DFT results

We ran r2SCAN+D3(BJ) on MgZn4O5 (R-3m) (remark: doubtful) and found that its hole effective mass (harmonic mean over directions) is 1.111 mₑ.
When Br$_6$Cs$_2$SrZn (I4/m, no. 87) is calculated with GGA-PBE (remark: doubtful), the hole effective mass (harmonic mean over directions) is 1.580 mₑ.
We ran DFT-LDA on Tl2IBr (P4/mmm) and found that its hole effective mass (harmonic mean over directions) is 0.244 mₑ, its G$_H$ is 9.45 GPa, its Hill-averaged Young's modulus is 25.52 GPa, its elastic stiffness coefficient c$_{11}$ is 42.02 GPa and its elastic stiffness coefficient c$_{12}$ is 36.11 GPa.
We ran mBJ on HfO$_6$Pb$_2$Ti (Pmm2, no. 25) (remark: doubtful) and found that its hole effective mass (harmonic mean over directions) is 0.624 mₑ.